First-principles data

r²SCAN+D3(BJ) gives a neutral S-on-Te antisite (next to 3 W) in WVS3Te (P3m1) (36-atom cell) a D(E) averaged from about 0.4 eV below to about 0.4 eV above E_F of 0.213 states/eV per atom, a spin polarisation in the vicinity of the Fermi level of -5.45 %, a total spin moment m_s of the cell of 6.11 μ_B and a maximum site-projected spin moment of 1.204 μ_B. HSE06 predicts that a Fe substitutional on Co in YCoAl5 (P4/mmm, #123) (25% Fe substitution) has a D(E) averaged from about 0.4 eV below to about 0.4 eV above E_F of 0.244 states/eV per atom. AM05 gives Ag3Sn (P63/mmc, #194) a D(E) averaged from about 0.4 eV below to about 0.4 eV above E_F of 0.266 states/eV per atom. vdW-DF3-opt2 predicts that an Au substitutional on Ag (10-fold site) in Ag3Te2 (P2, #3) (on 1 of 18 sublattice sites) has a D(E) averaged from about 0.4 eV below to about 0.4 eV above E_F of 0.476 states/eV per atom. HSE06 gives neutral antisite Sr on the Ca sublattice (site 3 of 3) in ordered Sr0.25Ca0.75Ag (Pmm2, #25) (32-site supercell) a D(E) averaged from about 0.4 eV below to about 0.4 eV above E_F of 0.466 states/eV per atom. optB88-vdW gives a Hf substitutional on Ti in ZrTiMoCu (F-43m, #216) (on 1 of 8 sublattice sites) a D(E) averaged from about 0.4 eV below to about 0.4 eV above E_F of 0.769 states/eV per atom. r²SCAN+rVV10 predicts that a F substitutional on Cl (site 4 of 4) in W2NCl8 (P-1, #2) (on 1 of 24 sublattice sites) has a D(E) averaged from about 0.4 eV below to about 0.4 eV above E_F of 0.452 states/eV per atom. r²SCAN gives La4PtNi3 (Pmm2, #25) a D(E) averaged from about 0.4 eV below to about 0.4 eV above E_F of 0.775 states/eV per atom, a polycrystalline shear modulus in the Voigt-Reuss-Hill approximation of 15.32 GPa, a polycrystalline Young's modulus (Hill) of 42.55 GPa, a VRH Poisson's ratio of 0.389, a polycrystalline longitudinal sound velocity of 3.199 km/s and a v_t (polycrystal) of 1.366 km/s. PBEsol predicts that Sr substituting for Ba in Ba3Nb4O12 (Im-3m) (1 in 6) (remark: doubtful) has a D(E) averaged from about 0.4 eV below to about 0.4 eV above E_F of 0.169 states/eV per atom. r²SCAN predicts that Nb4Co3Ni3Al2 (Pm, #6) has a D(E) averaged from about 0.4 eV below to about 0.4 eV above E_F of 1.115 states/eV per atom, a polycrystalline shear modulus in the Voigt-Reuss-Hill approximation of 98.92 GPa, a polycrystalline Young's modulus (Hill) of 257.0 GPa, a VRH Poisson's ratio of 0.299, a polycrystalline longitudinal sound velocity of 6.490 km/s and a v_t (polycrystal) of 3.475 km/s. PBEsol gives neutral antisite Se on the Si sublattice in ThSiSe (I4/mmm, #139) (30-site supercell) (remark: doubtful) a D(E) averaged from about 0.4 eV below to about 0.4 eV above E_F of 0.241 states/eV per atom. r²SCAN gives a C substitutional on N (site 2 of 2) in Ti4ZnN3 (P63/mmc, #194) (16.7% C substitution) a D(E) averaged from about 0.4 eV below to about 0.4 eV above E_F of 0.475 states/eV per atom. r²SCAN+rVV10+SOC predicts that a Ge substitutional on Al in ThNiAl (P31m, #157) (on 1 of 9 sublattice sites) has a D(E) averaged from about 0.4 eV below to about 0.4 eV above E_F of 0.538 states/eV per atom. r²SCAN+rVV10 gives Ag2Al (P-62m, #189) a D(E) averaged from about 0.4 eV below to about 0.4 eV above E_F of 0.250 states/eV per atom. r²SCAN predicts that an As substitutional on Co in Heusler MnCo2Ge (on 1 of 16 sublattice sites) has a D(E) averaged from about 0.4 eV below to about 0.4 eV above E_F of 0.372 states/eV per atom, a spin polarisation in the vicinity of the Fermi level of 35.16 %, a total spin moment m_s of the cell of 42.14 μ_B and a maximum site-projected spin moment of 3.362 μ_B. PBEsol gives a neutral La interstitial in La2Pd6Sn (P-3) (27-atom cell) (remark: doubtful: the average over energy may be far from the value at the Fermi level itself, and can even change the other way) a D(E) averaged from about 0.4 eV below to about 0.4 eV above E_F of 0.505 states/eV per atom.